formula	system	method	remark	enthalpy change from the free reactants at 298 K [kJ/mol]
reactant complex (RC) of the protolysis HfF4(g) + HCOOH(g) → Hf(HCOO)F3(g) + HF(g)	singlet	ωB97M-V//ωB97X-D3(BJ)	not checked against measurements	-97.9
intermediate (INT) between the reactants MoO2I2 + HCHO and the addition product Mo(HCOO)(OH)I2 in the gas phase	singlet, whose only reacting bonds are the old H-C and the new C-O	ωB97M-V//ωB97X-D3(BJ)	not checked against measurements	12.3
reactant complex of the gas-phase reaction Si(CH3)3(N(CH3)2) + Si(O)(OSiH3)2 → Si(CH3)3(OSi(OSiH3)2(N(CH3)2))	singlet; second reactant: a molecular model of a silanone, which is an Si=O; surface modeled: silica	PW6B95-D3(BJ)//ωB97X-D3(BJ)	not checked against measurements	-176.1
reactant complex of the gas-phase reaction HfCpCl3 + Si(OOH)(OSiH3)3 → Hf(OOSi(OSiH3)3)Cl3 + CpH	singlet; second reactant: a molecular model of a hydroperoxide; surface modeled: silica	PW6B95-D3(BJ)//ωB97X-D3(BJ)	not checked against measurements	-67.9
pre-reaction complex of the gas-phase ligand exchange GeCl4 + Al(C2H5)3 → GeCl3CH2CH3 + Al(C2H5)2Cl	singlet	PBE0-D3(BJ)//ωB97X-D3(BJ)	not checked against measurements	-23.3
intermediate in the gas-phase ligand-exchange reaction MoOF4 + AlCl3 → MoOClF3 + AlCl2F	singlet, with both the old and the new bonds	ωB97M-V//ωB97X-D3(BJ)	not checked against measurements	-106.7
reactant complex of the gas-phase ligand exchange Ni(CH2CHCH2)Cp + AlH(CH3)2 → NiHCp + Al(CH2CHCH2)(CH3)2	singlet	PBE0-D3(BJ)//ωB97X-D3(BJ)	not checked against measurements	-86.2
reactant complex (RC) of the protolysis RuCl4(g) + CH3OH(g) → Ru(CH3O)Cl3(g) + HCl(g)	singlet	PBE0-D3(BJ)//ωB97X-D3(BJ)	not checked against measurements; a ground state's spin is unsure	-59.7
the reactant complex of the gas-phase reaction SiCl3(CH2CH2CH3) + Si(OCH3)(OSiH3)3 → SiCl2(OCH3)(CH2CH2CH3) + SiCl(OSiH3)3	singlet; second reactant: a molecular model of a methoxy group; surface modeled: silica	r2SCAN-D4//ωB97X-D3(BJ)	not checked against measurements	-22.8
reactant complex of the gas-phase reaction Mo(MeCp)(CO)(NO) + B(OH)(OSiH3)2 → MoH(OB(OSiH3)2)(MeCp)(CO)(NO)	singlet; second reactant: a molecular model of boron's hydroxyl; surface modeled: silica	ωB97M-V//ωB97X-D3(BJ)	not checked against measurements	-151.4
intermediate of the gas-phase ligand exchange Hf(N(CH3)2)4 + AlH3 → HfH(N(CH3)2)3 + AlH2(N(CH3)2)	singlet, with both the old and the new bonds	PW6B95-D3(BJ)//ωB97X-D3(BJ)	not checked against measurements	-170.4
prereactive complex in the gas-phase abstraction reaction of O atoms with SiH(CH3)3 forming SiH(CH2)(CH3)2 and OH	triplet	ωB97M-V//ωB97X-D3(BJ)	not checked against measurements	-6.2